* B5N4Sb [I-4]: PET-OMAD-S (machine-learned potential) bulk modulus K 218 GPa
* PdTe2Se3 [Pm, no. 6]: PET-OMAD-S (machine-learned potential) bulk modulus K 38 GPa
* ZnHfS3 [R-3c, no. 167]: MACE-MPA-0 (machine-learned potential) bulk modulus K 85 GPa
* Sc3Hf2ZrRu6 [Immm, no. 71]: PET-OMat-S (machine-learned potential) bulk modulus K 168 GPa
* CaTa2O6 [P4/mmm, no. 123]: LDA bulk modulus K 223 GPa
* α-Ti [P6_3/mmc, no. 194]: PBEsol bulk modulus K 119 GPa; vs lab value: bulk modulus 105.1 GPa (300 K)
* LaCu2Al [P6_3/mmc, no. 194]: PET-OMat-S (machine-learned potential) bulk modulus K 70 GPa
* Sr2ScSbO6 [Fm-3m, no. 225]: vdW-DF3-opt1 bulk modulus K 156 GPa